Calculated properties

chlorine-passivated silicon (110) surface, reaction GeH4(g) + Cl* → H* + GeH3Cl(g) (exchange with a surface group; the two bonds swap partners) at a surface Si atom, 1.25 nm² supercell by transition-state theory on HSE06-D3(BJ)//r²SCAN+rVV10 (remark: not checked against measurements; includes the strain of a crowded layer) -> log rate (base 10, s⁻¹ per free site) with the gas at 1 Torr as the initial state, at 400 °C -13.9, log rate (base 10, s⁻¹ per free site) with the gas at 1 Torr as the initial state, at 600 °C -10.1, log rate (base 10, s⁻¹ per free site) with the gas at 1 Torr as the initial state, at 800 °C -7.6, log rate (base 10, s⁻¹ per free site) with the gas at 1 Torr as the initial state, at 1000 °C -6.0, log10[k(400 °C)/s⁻¹], starting from the adsorbed state -6.7
Si<sub>0.5</sub>Ge<sub>0.5</sub>(100)-(2×1) with its dimer atoms each bearing one F, etch step F2(g) → F (on a further Ge and a further Ge) + F (on its neighbour Si), with the surface's Ge-Ge parted (the first reaction of F2 near the Ge-Si back bond of (*Si)2GeF2; once the site has reacted with 1 F2), bonded neighbors of one Ge in the initial state: F (1.72 Å), F (1.77 Å), Si (2.39 Å), Si (2.40 Å), lateral cell area 1.22 nm² by transition-state theory on rev-vdW-DF2//r²SCAN+rVV10 (remark: r2SCAN+rVV10 missed its lab check on barriers; another bond may react more easily; one random arrangement of the alloy; the saddle may be that of another motion) -> lg(r/s⁻¹) per free surface site at 25 °C, starting from the gas at a pressure of 1 Torr 4.3, lg(r/s⁻¹) per free surface site at 250 °C, starting from the gas at a pressure of 1 Torr 3.8, lg(r/s⁻¹) per free surface site at 600 °C, starting from the gas at a pressure of 1 Torr 3.7
α-cristobalite SiO2(101) with 4.9 single silanols per nm², reaction O-H* + SiH2I2 → O-SiH2I* + HI (first ligand exchange), 1.63 nm² cell by transition-state theory on RPBE//r²SCAN+rVV10 (remark: r2SCAN+rVV10 missed its lab check on barriers) -> log rate (base 10, s⁻¹ per free site) with the gas at 1 Torr as the initial state, at 100 °C -14.7, log rate (base 10, s⁻¹ per free site) with the gas at 1 Torr as the initial state, at 200 °C -11.6, log rate (base 10, s⁻¹ per free site) with the gas at 1 Torr as the initial state, at 300 °C -9.6, log rate (base 10, s⁻¹ per free site) with the gas at 1 Torr as the initial state, at 400 °C -8.2
hydroxylated TiO<sub>2</sub>(001) (anatase), 4.7 terminal OH nm⁻², etch step HCl(g) → Cl (on 1 Ti) + H (on 1 O) (HCl splitting its H-Cl bond, starting over Ti and O), 1.28 nm² supercell by transition-state theory on rev-vdW-DF2//r²SCAN+rVV10 (remark: not checked against measurements) -> lg(r/s⁻¹) per free surface site at 25 °C, starting from the gas at a pressure of 1 Torr 3.3, lg(r/s⁻¹) per free surface site at 250 °C, starting from the gas at a pressure of 1 Torr 3.1, lg(r/s⁻¹) per free surface site at 600 °C, starting from the gas at a pressure of 1 Torr 3.2, log10 of the kinetic constant in s⁻¹ for the adsorbed molecule passing over the barrier at 25 °C 9.2, log10 of the kinetic constant in s⁻¹ for the adsorbed molecule passing over the barrier at 250 °C 10.4
otherwise H-covered Ge(110), reaction AsH3(g) → AsH2* + H* (dissociative adsorption) at two bonded surface atoms (bare Ge and bare Ge), 1.36 nm² cell by transition-state theory on HSE06-D3(BJ)//r²SCAN+rVV10 with a ωB97M-V cluster correction (remark: r2SCAN+rVV10 missed its lab check on barriers) -> log rate (base 10, s⁻¹ per free site) with the gas at 1 Torr as the initial state, at 300 °C 0.1, log rate (base 10, s⁻¹ per free site) with the gas at 1 Torr as the initial state, at 400 °C 0.5, log rate (base 10, s⁻¹ per free site) with the gas at 1 Torr as the initial state, at 500 °C 0.8, log10[k(300 °C)/s⁻¹], starting from the adsorbed state 4.6, log10[k(400 °C)/s⁻¹], starting from the adsorbed state 5.8, log10[k(500 °C)/s⁻¹], starting from the adsorbed state 6.6
adsorbate-free α-Al<sub>2</sub>O<sub>3</sub>(0001), etch step Br2(g) → Br (on 1 Al) + Br (on 1 O) (Br2 breaking its Br-Br bond), cell area 1.37 nm² by transition-state theory on r²SCAN+rVV10 (remark: not checked against measurements) -> log10 of the rate of passage through the TS in s⁻¹ per free site from the gas-phase reactant at 1 Torr and 600 °C 3.7, log base 10 of the per-second reaction rate constant of the adsorbed species at 25 °C 5.3, log base 10 of the per-second reaction rate constant of the adsorbed species at 250 °C 8.4, log base 10 of the per-second reaction rate constant of the adsorbed species at 600 °C 10.0